amorphous indium zinc oxide with an atomic In:Zn ratio of 5:1, In atom (bonded to 5 O; to 4 O without the defect; 2.65 Å from the defect) at interstitial H (charge +1; as a hydroxyl; nearest metals Zn at 2.4 Å, In at 2.7 Å, In at 2.8 Å, In at 3.0 Å and In at 3.5 Å) by HSE06 on r²SCAN geometries (remark: such values missed their lab check, which had only other elements; a learned potential made the glass) → quadrupole coupling C_Q of ¹¹⁵In -229 MHz
amorphous indium gallium oxide with an atomic In:Ga ratio of 2:1, In atom (bonded to 5 O; 3.59 Å from the defect) at an O vacancy (charge 0; the missing O was bonded to 2 In and 1 Ga; nearest metals In at 1.9 Å, In at 2.1 Å, Ga at 2.2 Å, In at 3.6 Å and In at 3.6 Å) by LAK on r²SCAN geometries (remark: such values missed their lab check, which had only other elements; a learned potential made the glass; it may ionize in a larger cell) → quadrupole coupling C_Q of ¹¹⁵In -262 MHz
In-Ga-Zn oxide (amorphous, 10:1:1 metal atomic ratio), In atom (bonded to 5 O; 3.25 Å from the defect) at an O vacancy holding one H (charge -1; as H on metal; the missing O was bonded to 3 In and 1 Zn; nearest metals In at 2.1 Å, In at 2.1 Å, Zn at 2.2 Å, In at 2.6 Å and Zn at 3.7 Å) by LAK on r²SCAN geometries (remark: such values missed their lab check, which had only other elements; a learned potential made the glass; it may ionize in a larger cell; metals trap two of the electrons, and in HSE06 such forms are almost never as stable as charge +1; the sign means little, as η is near 1) → quadrupole coupling C_Q of ¹¹⁵In 186 MHz
glassy In2O3, In atom (bonded to 5 O; to 6 O without the defect; 2.54 Å from the defect) at an O vacancy (charge 0; the missing O was bonded to 4 In; nearest metals In at 2.0 Å, In at 2.2 Å, In at 2.5 Å, In at 2.5 Å and In at 3.4 Å) by HSE06 on r²SCAN geometries (remark: such values missed their lab check, which had only other elements; a learned potential made the glass; it may ionize in a larger cell) → quadrupole coupling C_Q of ¹¹⁵In -323 MHz
In-Ga-Zn oxide (amorphous, 3:2:1 metal atomic ratio), In atom (bonded to 5 O and 1 H; to 5 O without the defect; 1.85 Å from the defect) at interstitial H (charge -1; as H on metal; nearest metals Zn at 1.8 Å, In at 1.8 Å, In at 2.7 Å, Zn at 3.3 Å and Zn at 3.3 Å) by LAK on r²SCAN geometries (remark: such values missed their lab check, which had only other elements; a learned potential made the glass; usually not the lowest form at this charge) → quadrupole coupling C_Q of ¹¹⁵In -293 MHz
amorphous In-Zn oxide (In:Zn = 2:1), In atom (neighbours O at 2.10, 2.10 and 2.12 Å; H at 1.87 and 1.89 Å; nearest metal In at 3.15 Å; 1.7 Å from the defect) at an O vacancy holding two H (charge 0; as two H on metals; the missing O was bonded to 4 In; nearest metals In at 1.7 Å, In at 2.4 Å, In at 2.4 Å, In at 2.8 Å and Zn at 3.7 Å) by HSE06 on r²SCAN geometries (remark: such values missed their lab check, which had only other elements; a learned potential made the glass; includes a lasting rearrangement of the glass) → quadrupole coupling C_Q of ¹¹⁵In -116 MHz, field-gradient asymmetry η 0.60
amorphous In-Ga-Zn oxide (In:Ga:Zn = 3:1:1), In atom (bonded to 4 O; to 5 O without the defect; 3.49 Å from the defect) at an O vacancy holding two H (charge +2; as one H on metal and a hydroxyl; the missing O was bonded to 2 In and 1 Ga; nearest metals Ga at 1.7 Å, In at 2.3 Å, In at 2.9 Å, In at 3.3 Å and Zn at 3.4 Å) by HSE06 on r²SCAN geometries (remark: such values missed their lab check, which had only other elements; a learned potential made the glass; includes a lasting rearrangement of the glass) → quadrupole coupling C_Q of ¹¹⁵In -291 MHz
In-Ga-Zn oxide (amorphous, 4:1:1 metal atomic ratio), In atom (bonded to 5 O at 2.08 to 2.17 Å), melt-quench model no. 5, without defects by HSE06 on r²SCAN geometries (remark: such values missed their lab check, which had only other elements; a learned potential made the glass) → quadrupole coupling C_Q of ¹¹⁵In 390 MHz
amorphous indium gallium oxide with an atomic In:Ga ratio of 3:1, In atom (bonded to 5 O; 3.29 Å from the defect) at an O vacancy (charge +2; the missing O was bonded to 4 In; nearest metals In at 2.2 Å, In at 2.4 Å, In at 2.7 Å, In at 2.7 Å and In at 3.3 Å) by LAK on r²SCAN geometries (remark: such values missed their lab check, which had only other elements; a learned potential made the glass; includes a lasting rearrangement of the glass) → quadrupole coupling C_Q of ¹¹⁵In 145 MHz